PBE0-D3(BJ) run on gaseous [La(SH)3]2 finished: min. d(La-S) (central atom–ligand) = 2.704 Å, maximum La-S distance between the central atom and its ligands = 2.927 Å, IAO partial charge of the central La atom = 0.98 e, q_Bader(La), central atom = 1.96 e, separation of the two central atoms = 3.449 Å